Mg3ZnS3Te in R3m by r2SCAN+rVV10 → CBM effective mass 0.29 m0
ordered Hf0.5Ti0.5SeTe in P2/m, No. 10, -1% uniaxial strain parallel to [010] by rVV10 → cell volume per atom 27.0 Å³/atom
half-Heusler TiIrAs in F-43m, No. 216 by DFT (LDA) → orientationally averaged effective hole mass (harmonic average) 0.372 m0
HfRuCoGa in F-43m, No. 216 by revTPSS → cell volume per atom 14.0 Å³/atom